Simulation summary

## W(CO)6 adsorbed on α-cristobalite SiO2(101) with 4.9 single silanols per nm², coverage 0.61 per nm², intact
r2SCAN+rVV10 results
remark: this method missed its lab check
adsorption energy (negative if bound): -0.57 eV

## interstitial oxygen in amorphous indium gallium zinc oxide (In:Ga:Zn = 5:1:3), site hosting a peroxide anion at net defect charge 0, cation–O distances 1.97 Å (Zn) and 2.35 Å (In) for one atom, 2.11 and 2.16 Å (both In) for the other
HISS results
remark: a learned potential made the glass; not checked against measurements, and a related check on crystals missed; a single hole may be bound too weakly; one site in one model
transition level below conduction band (0/-1): 0.66 eV
transition level below conduction band (-1/-2): 1.12 eV
transition level above valence band (0/-1): 2.28 eV
transition level above valence band (-1/-2): 1.82 eV

## amorphous InGaZnO4 (cooled at 270 K/ps), O atom (of a hydroxyl; neighbours Zn at 2.04 Å (which has 4 O), Zn at 2.08 Å (4 O), Ga at 2.17 Å (3 O); H at 0.979 Å; 0.98 Å from the defect) at interstitial H (charge -1; as a hydroxyl; nearest metals Zn at 2.4 Å, Zn at 2.5 Å, Ga at 2.5 Å, Zn at 2.9 Å and Zn at 3.1 Å)
LAK on r2SCAN geometries results
remark: such values missed their lab check; a learned potential made the glass; metals trap two of the electrons, and in HSE06 such forms are almost never as stable as charge +1
quadrupole coupling C_Q of ¹⁷O: -5.68 MHz
field-gradient asymmetry η: 0.69

## cubic Co [Fm-3m], free-standing (111) slab, 0.8 nm thick,, 4 monolayers, 300 K, transport along [1-21]
DFT (PBEsol) results
remark: not checked against measurements; a lower magnetic state may have been missed
ballistic conductance per width (Fermi level shifted by -0.2 eV): 12.4 G₀/nm
ballistic conductance per width (Fermi level shifted by -0.1 eV): 12.0 G₀/nm
ballistic conductance per width (Fermi level shifted by +0.1 eV): 13.7 G₀/nm
ballistic conductance per width (Fermi level shifted by +0.2 eV): 15.1 G₀/nm

## adsorbed AlH2F on Al/Co-terminated CoAl(110)
detailed balance with unit sticking on r2SCAN+rVV10//rev-vdW-DF2 results
remark: the same calculation in rev-vdW-DF2 missed its lab check on binding energies; the slab's lower magnetic state isn't used
log10 of the desorption rate constant in s⁻¹ (200 °C): -26.0
log10 of the desorption rate constant in s⁻¹ (300 °C): -18.7
log10 of the desorption rate constant in s⁻¹ (400 °C): -13.6

## HF-promoted aqueous-phase hydrolysis of the Si-Ge linkage in the SiH2(GeH3)-GeH3 cluster representing SiGe, microsolvated by 3 additional H2O, c(etchant) = 1 mol/L, direct path without an adduct
PBE0-D3(BJ)/SMD//B3LYP-D4 results
remark: this method missed its lab check; ωB97M-V's barriers for Ge and SiGe are far above those from measured etch rates
Gibbs energy barrier at 25 °C (largest rise from the reactants or any minimum reached first): 122.5 kJ/mol
log10 of the Eyring rate per bond in s⁻¹ (25 °C, 1 mol/L of etchant): -8.7

## OH-terminated amorphous HfO2 (6.7 OH nm⁻²), reaction O-[C3H9Si]* + MoO2Cl2 → O-MoOCl2(O[C3H9Si])* at a full inhibitor layer of (dimethylamino)trimethylsilane (bound by SiMe3(NMe2) + H* → SiC3H9* + C2H7N; 2.5 per nm²), less one molecule per cell,, lateral cell area 1.19 nm², under 10 Pa of gas
transition-state theory on r2SCAN+rVV10 results
remark: not checked against measurements; one patch of a glass that a learned potential made; with estimated vibrations
log10 of the net rate per site in s⁻¹, ignoring competing reactions (250 °C): -8.0
log10 of the net rate per site in s⁻¹, ignoring competing reactions (400 °C): -5.9
log10 of the net rate per site in s⁻¹, ignoring competing reactions (550 °C): -5.4

## amorphous 10:1:1 indium-gallium-zinc oxide, In atom (neighbours O at 2.08, 2.10, 2.19, 2.19 and 2.20 Å; nearest metal Ga at 3.08 Å; 1.92 Å from the defect) at an O vacancy (charge +2; the missing O was bonded to 3 In; nearest metals In at 1.9 Å, In at 2.2 Å, In at 2.6 Å, In at 3.5 Å and In at 3.7 Å)
LAK on r2SCAN geometries results
remark: such values missed their lab check, which had only other elements; a learned potential made the glass; the structure isn't a minimum in HSE06; includes a lasting rearrangement of the glass
quadrupole coupling C_Q of ¹¹⁵In: -280 MHz
field-gradient asymmetry η: 0.62

## the reaction Rh(CH2CHCH2)3(g) + 3/2 CH3OH(g) → Rh(s) + 3/2 HCHO(g) + 9/2 C2H2(g) + 9/2 H2(g)
ωB97M(2) with measured sublimation enthalpies results
remark: the same calculation in ωB97M-V missed its lab check
reaction enthalpy at 298 K: 10.13 eV

## CoSi [P213], free-standing 1.75 nm thick (100) film, 32 atomic layers, both faces Co/Si-terminated and cut 1.32 Å above the next Co/Si layer
RPBE on rescaled r2SCAN geometries results
remark: functionals differ widely on its moments
largest atomic magnetic moment: 0.82 μB
lowest atomic magnetic moment (negative if opposed to the largest): -0.03 μB
net sum of the atomic magnetic moments (per 32-atom cell): 2.84 μB

## the reaction PH* → H* + P* on Si-terminated tetragonal MoSi2(112)
optB88-vdW//rev-vdW-DF2 results
remark: not checked against measurements; the surface itself rearranges
reaction energy (each species adsorbed separately): -0.79 eV

## Ge dangling bond back-bonded to three Ge atoms near the GeO2/Ge(001) interface, distance from interface 2 into the Ge: 1.4 Å
HSE06 hybrid DFT results
remark: one site in one model; one charge is only metastable; this method failed its lab check on Si and SiC
transition level above valence band of Ge (+1/0): -0.31 eV
transition level below conduction band of Ge (+1/0): 0.97 eV
transition level above valence band of amorphous GeO2 (+1/0): 2.87 eV
transition level below conduction band of amorphous GeO2 (+1/0): 2.32 eV

## a-In2O3, reaction In-O + HF → In-F + H-O of one molecule with one In-O bond, lowest of all such bonds tested
rev-vdW-DF2 on r2SCAN+rVV10 geometries results
remark: the same calculation in r2SCAN+rVV10 missed its lab check on reaction energies; a learned potential made the glass; the search is unsure in glasses with a metal; the attacked bond doesn't fully break
reaction energy (from the free gas and the empty glass, negative if favourable): -1.06 eV

## NiAl(110) (Al/Ni termination) with a cyclopentadienyl adlayer, lateral cell area: 1.64 nm²
rev-vdW-DF2 results
work function (2.4 per nm²): 3.81 eV
mean Bader charge per adsorbate (2.4 per nm²): -0.77 e
work function (3.0 per nm²): 3.87 eV
mean Bader charge per adsorbate (3.0 per nm²): -0.72 e
work function (4.3 per nm²): 3.91 eV
mean Bader charge per adsorbate (4.3 per nm²): -0.67 e

## amorphous 1:1:2 indium-gallium-zinc oxide, O atom (bonded to 1 In and 2 Zn; 3.58 Å from the defect) at an O vacancy (charge 0; the missing O was bonded to 2 Ga and 1 Zn; nearest metals Ga at 1.6 Å, Ga at 1.6 Å, Zn at 2.4 Å, Zn at 3.2 Å and Zn at 3.6 Å)
r2SCAN meta-GGA results
remark: such values missed their lab check; a learned potential made the glass
quadrupole coupling C_Q of ¹⁷O: 3.64 MHz
field-gradient asymmetry η: 0.55

## OH-terminated amorphous Al2O3 (7.2 OH nm⁻²), reaction MoCl5 → MoCl4* + Cl* at a full inhibitor layer of methanethiol (bound by MeSH + OH* → CH3S* + H2O; 4.5 per nm²), slab cell with a surface area of 1.11 nm²
HSE06-D3(BJ)//r2SCAN+rVV10 results
remark: not checked against measurements; from a constrained structure, not a true saddle; one patch of a glass that a learned potential made; the slab has a lower form
transition-state energy (relative to the separated reactants): -0.02 eV
activation barrier (from the adsorbed state): 1.65 eV
shift of the transition-state energy by the inhibitor (inhibited less uninhibited surface, each at its best site): 1.94 eV

## clean (10-10) facet of GaN, etch step CF4(g) → CF3 (on 1 Ga and 1 N) + F (on 1 Ga) (CF4 breaking its C-F bond), 0.99 nm² slab model
rev-vdW-DF2//r2SCAN+rVV10 results
remark: not checked against measurements
activation barrier (from the adsorbed state): 1.54 eV
transition-state energy (relative to the separated reactants): 1.34 eV
reverse barrier: 3.92 eV
overall barrier (largest rise from any state to a later one): 1.54 eV

## an extra Ga atom in fluorosilicate glass (SiOF) with 7% F, charge +3, mean over cells' lowest sites
r2SCAN meta-GGA results
remark: the glass is a bond-switching model
Bader charge of Ga: 2.04 e
net spin moment: 0 μB

## reaction WF2Cl(g) → WFCl(g) + F(g)
PBE0-D3(BJ)//ωB97X-D3(BJ) results
remark: not checked against measurements; a ground state's spin is unsure
bond dissociation energy at 0 K: 5.67 eV

## gaseous tmeda, name: tetramethylethylenediamine
PBE0-D3(BJ)//ωB97X-D3(BJ) results
vertical ionization energy: 7.70 eV
adiabatic ionization energy: 6.79 eV

## AbA-BcB-stacked parallel H-MoTe2 bilayer, site letters run upward through the stack, cations lowercase and anions uppercase
rev-vdW-DF2 results
remark: not checked against measurements
valence band maximum relative to the vacuum above: -5.088 eV
conduction band minimum relative to the vacuum above: -4.073 eV

## bond scission of adsorbed Ti(C2H5)(CH3)Cl2 that gives Ti(CH3)Cl2* and C2H5* on the Al-terminated (110) surface of Al3Ti
harmonic transition-state theory on RPBE//rev-vdW-DF2 results
log10 of the forward rate constant in s⁻¹ (200 °C): 9.5
log10 of the forward rate constant in s⁻¹ (300 °C): 10.3
log10 of the forward rate constant in s⁻¹ (400 °C): 10.9
log10 of the backward rate constant in s⁻¹ (300 °C, per site at unit coverages): 8.5

## bare InP(110), O atom (bonded to C, and to In of the surface) of intact adsorbed acetic acid, coverage 0.68 per nm²
r2SCAN on r2SCAN+rVV10 geometries results
remark: less sure, as electrons probably drifted into a level that the hole pulls down
Bader charge of O (with the core hole, counting its charge): -0.74 e
adsorbate's gain of Bader electrons with the core hole (which overstates the charge transfer): 0.22

## gaseous SnCl3(NEt2)⁻, doublet, anion of: trichloro(diethylamido)tin
ωB97X-D3(BJ) results
largest Cl-Sn-N angle: 103 degrees